Computed values

| Formula | Case | Method | Remark | (+2/+1) charge transition level above the VBM of monolayer WSe2 [eV] | (+2/0) charge transition level above the VBM of monolayer WSe2 [eV] |
|---|---|---|---|---|---|
| O vacancy near the interface between amorphous HfO2 and monolayer WSe2, HfO2 on top | site in the amorphous HfO2 film, 5.0 Å off interface 2, CN = 3 (Hf) | TASK | one site in one model; one charge is only metastable; the defect moves or rebonds away from this site; a lower structure may be missing; the same calculation in HSE06 missed its lab check | 2.36 | 2.11 |